Within PBEsol, a single Ag atom adsorbed on Rh(110) (remark: the same calculation in r2SCAN+rVV10 missed its lab check on metal adatoms) is found to have an adatom adsorption energy E$_{ads}$ (gas-phase atom as zero, negative if bound) of -3.298 eV. Ag on Hf's site in HfSiO4 in I41/amd was studied in r2SCAN (remark: this charge state isn't settled), where its QTAIM charge of the Ag atom with the defect in the +1 charge state equals 1.48 e, its QTAIM charge of the Ag atom with the defect in the 0 charge state equals 1.47 e, its QTAIM charge of the Ag atom with the defect in the -1 charge state equals 1.38 e, its QTAIM charge of the Ag atom with the defect in the -2 charge state equals 1.20 e and its QTAIM charge of the Ag atom with the defect in the -3 charge state equals 0.74 e. The reaction O-Si(SiCl3)Cl2* + iPrOH → O-Si(SiCl3)Cl(OiPr)* + HCl (co-reactant's ligand exchange; following O-H* + Si2Cl6 → O-Si(SiCl3)Cl2* + HCl; the grafted Si is bonded to one O of the surface; SiCl3 = trichlorosilyl) on hydroxylated α-cristobalite SiO$_{2}$(101) (single silanols, 4.9 OH/nm²) (lateral cell size 1.63 nm²) was studied in r²SCAN+rVV10, where its saddle-point distance R(Si···O) of the bond formed in the reaction equals 1.77 Å, its saddle-point distance R(H···O) of the bond formed in the reaction equals 1.58 Å, its saddle-point distance R(H···Cl) of the bond formed in the reaction equals 2.23 Å, its interatomic O-H distance at the TS for the shorter of two bonds that break equals 0.98 Å, its interatomic O-H distance at the TS for the longer of two bonds that break equals 1.02 Å and its TS bond length of the scissile Si-Cl bond equals 2.51 Å. Within HSE06-D3(BJ) on r²SCAN+rVV10 geometries, a bilayer of PtSSe (Se-Pt-S from the bottom) on H-MoTe2 in AbA CaB stacking (stacking listed bottom to top, anions in uppercase, layers strained to a common in-plane lattice constant) (remark: not checked against measurements) is found to have an electrostatic potential offset between vacuum plateaus (top minus bottom) of -805.4 mV.